First-principles data

Compound	Symmetry	System	Functional	DFT-RPBE total energy minus that of the lower structure reported for this attempt [meV/atom]
YNiSi	Pnma	compare: structure	RPBE against the same structure relaxed again	2